First-principles data

crystal & symmetry & system & theory & remark & result \\
\hline
amorphous In-Ga-Zn-O (In:Ga:Zn = 4:2:3) & - & O atom (bonded to 2 In and 2 Zn; 2.76 Å from the defect) at an O vacancy holding one H (charge +1; as H on metal; the missing O was bonded to 2 In and 1 Ga; nearest metals Ga at 1.7 Å, In at 2.2 Å, In at 2.3 Å, Zn at 2.7 Å and Zn at 3.5 Å) & r²SCAN & such values missed their lab check; a learned potential made the glass & ¹⁷O C_Q 2.24 MHz; η (EFG) 0.84 \\
PCl$_2$ + F⁻ channel of DEA to gaseous PFCl$_2$ & - & - & ωB97M-V//ωB97X-D3(BJ) & not checked against measurements & thermochemical onset at 0 K 1.72 eV \\
gas-phase reaction MoO2Br2 + HOSiH2OSiH2OH → MoO(OSiH2OSiH2OH)(OH)Br2 & - & second reactant: a molecular model of a pair of neighbouring silanols; surface modeled: silica & PBE0-D3(BJ)//ωB97X-D3(BJ) & not checked against measurements; a proton relay through the neighboring OH wasn't searched, and can be far lower; another of the model's groups binds in the highest saddle, which may lie too low & singlet TS enthalpy relative to isolated reactants (T = 298 K) 29.7 kJ mol⁻¹ \\
α-cristobalite SiO$_2$(101) slab bearing 4.9 NH$_2$ per square nanometer of surface & - & band of the symmetric C-H stretch of CH3 bonded to N (2 modes per cell) at the reacting site after the step N-H* + Hf(NEtMe)4 → N-Hf(NEtMe)3* + HNEtMe, 1.6 nm² surface cell & r2SCAN+rVV10 & such values missed their lab check in r2SCAN+rVV10; one of several forms of this termination; the product may have lower forms & ω$_{harm}$ (lowest mode of the band) 2923 cm-1; harmonic vibrational frequency of the band's highest mode 2929 cm-1 \\
AlN & P63mc & ordered alloy with In on 1 of 8 Al sites, wurtzite structure, neutral Al7InN8 cell of symmetry P3m1, in shear on (10-10) along [-12-10], other stresses relaxed & PBEsol & - & true shear stress at a shear strain of 1.4% 1.51 GPa; true shear stress at a shear strain of 3.5% 3.74 GPa; true shear stress at a shear strain of 7% 7.26 GPa; true shear stress at a shear strain of 10.5% 10.4 GPa; true shear stress at a shear strain of 14% 12.9 GPa; true shear stress at a shear strain of 17.5% 14.7 GPa \\
Mo-doped (10-11)[1-210] symmetric tilt GB in hcp Ru & - & area per solute atom of 0.66 nm² & PBEsol & only its sign in r2SCAN was checked against measurements & Rice-Wang change in cleavage work per impurity atom (negative when embrittling), impurity at its minimum-energy site on either cleaved surface -0.04 eV \\
clean Cu(111) surface & - & reaction [C5H7N2]* + Ru(tmm)(CO)3 → [C5H7N2]Ru(tmm)(CO)2* + CO (Ru(tmm)(CO)3 = tricarbonyl(trimethylenemethane)ruthenium) at a full inhibitor layer of 1,3-dimethylimidazol-2-ylidene (bound by IMe → C5H7N2* + ½ H2; 3.4 per nm²), 1.48 nm² supercell, gas pressure 10 Pa & transition-state theory on optB88-vdW//r2SCAN+rVV10 & not checked against measurements; from a constrained structure, not a true saddle; the final products' energy is unknown; with estimated vibrations & log10 of the net turnover frequency in s⁻¹ at 150 °C, neglecting competing reactions -42.6; log10 of the net turnover frequency in s⁻¹ at 250 °C, neglecting competing reactions -34.6; log10 of the net turnover frequency in s⁻¹ at 350 °C, neglecting competing reactions -29.1 \\
N_O defect in melt-quenched amorphous InGaZnO$_4$ (quench rate: 270 K/ps) & - & E$_F$ = E$_C$, relative to ½N$_2$ and ½O$_2$, O site with neighbors Zn (2.00 Å), Zn (2.00 Å), In (2.09 Å) and Ga (2.26 Å) in the pristine host & DD-PBE0 & a learned potential made the glass; not checked against measurements, and a related check on crystals missed; one site in one model & charged-state formation energy (q = -1) 3.48 eV \\
N on O's site in a stack of orthorhombic Hf0.5Zr0.5O2 between W(001) electrodes with 6.0 more O per nm² & - & in Hf$_{0.5}$Zr$_{0.5}$O$_2$ (orthorhombic), d = 9.1 Å from the outer electrode plane at interface 2, bonded neighbors 2 Hf + 1 Zr, 7.5x10^13 cm^-2 & HSE06 & one site in one model; not checked against measurements & ΔE$_f$ at the gate-electrode Fermi level, N$_2$ and O$_2$ molecules as references 3.81 eV \\
amorphous In-Ga-Zn-O (In:Ga:Zn = 4:1:1) & - & O atom (bonded to 2 In and 1 Ga; 2.77 Å from the defect) at an O vacancy holding one H (charge +1; as H on metal; the missing O was bonded to 3 In and 1 Ga; nearest metals In at 2.2 Å, In at 2.3 Å, Zn at 2.8 Å, In at 2.8 Å and Ga at 3.3 Å) & LAK on r2SCAN geometries & such values missed their lab check; a learned potential made the glass & ¹⁷O C_Q 4.66 MHz \\
dititanium nitride (Ti$_2$N) & P4$_2$/mnm, no. 136 & diffusion of interstitial carbon, at rest C takes a site of N and pushes that atom out, at the highest saddle for diffusion along [001], C next to 4 Ti & r²SCAN & rough, from a coarse k-mesh & relaxation volume ΔV$_{rel}$ 4.0 Å3 \\
CH$_3$CH(CH$_2$)CH$_3$* → CH$_3$C(CH$_2$)CH$_3$* + H* on the Al-terminated Al$_3$Ti(110) surface & - & - & harmonic transition-state theory on r2SCAN+rVV10//rev-vdW-DF2 & the same calculation in rev-vdW-DF2 missed its lab check on barriers & base-10 logarithm of the forward reaction rate constant in s⁻¹ at 200 °C 3.3; base-10 logarithm of the forward reaction rate constant in s⁻¹ at 300 °C 5.0; base-10 logarithm of the forward reaction rate constant in s⁻¹ at 400 °C 6.3; log10(k$_{rev}$/s⁻¹) at 300 °C, per site at unit coverages 6.2 \\
m-HfO$_2$(001) with 7.6 bridging OH nm⁻², after Br substitution of 5.7 OH nm⁻² & - & removal of one surface atom as HfBr4(g), 1.05 nm² supercell & RPBE//r2SCAN+rVV10 & not checked against measurements; an upper bound & minimum removal energy over the sites sampled, any ligands coming from the surface 0.42 eV \\
titanium monosilicide (TiSi) & Pnma, no. 62 & substrate-free layer, 0.75 nm thick, parallel to the (001) plane, thickness 12 atomic layers, two mixed Si/Ti surfaces, each cut 1.13 Å above the underlying Si/Ti layer & r²SCAN & - & relaxed interlayer distance between layers 1 and 2 from the top (negative because their order is reversed) -0.069 Å; relaxed d_2,3 (top layer = 1) 0.887 Å; relaxed d_3,4 (top layer = 1) 0.292 Å \\
zinc-blende SiGe & F-43m & vacancy of Ge, an ordered alloy, net spin 1 μB at charge -1 and 2 μB at charge -2 & HSE06 & the same atoms are lower as another defect; the spin is unsure & (1-/2-) level relative to the valence band maximum 0.83 eV; (1-/2-) level's depth below the conduction band minimum 0.27 eV \\
molybdenum (Mo) & - & silicon–vacancy defect pair (SiMo–VMo), at the global minimum of its migration energy profile & RPBE & a rival form or path lies close; the same calculation in PBEsol missed its lab check & minimum principal component of the elastic dipole tensor (positive = expansive) -14.0 eV; P$_2$, elastic dipole tensor eigenvalue with P$_1$ ≤ P$_2$ ≤ P$_3$ (positive for expansion) -14.0 eV; elastic dipole tensor, max. principal value (> 0 for expansion) -13.7 eV \\